Calculated properties

1. MgZnSSe (P3m1), Cl substituting for S (next to 4 Zn), 1 in 12: DFT-PBE energy of substitution 1.12 eV
2. rock-salt NaF (Fm-3m), Cd substituting for Na, 1 in 16: DFT-PBE energy of substitution 3.75 eV
3. A15 GaNb3, Pb at the Ga position, 1 of 8 replaced: DFT-PBE (remark: doubtful: it includes the strain energy of another functional's geometry) energy of substitution 1.30 eV
4. NbZr3C4 (R-3m), Hf at the Nb position, 1 of 4 replaced: DFT (r2SCAN) energy of substitution -0.99 eV
5. ordered WS1.5Se0.5 (P3m1), Bi at the W position (next to 6 S), 1 of 8 replaced: MACE-MPA-0+D3(BJ) (machine-learned potential) energy of substitution 5.44 eV
6. WSeTe, Cl substituting for Se in a sheet, 1 in 12: DFT-PBEsol (remark: doubtful) energy of substitution 1.01 eV
7. ordered Hf0.6Zr0.4Se2 (P-3m1), Sb at the Se position (site 1 of 5), 1 of 30 replaced: r2SCAN+D3(BJ) energy of substitution 2.96 eV
8. Hg3SeTe2 (P3m1), As at the Se position, 1 of 4 replaced: PET-OMat-S (machine-learned potential) energy of substitution 0.88 eV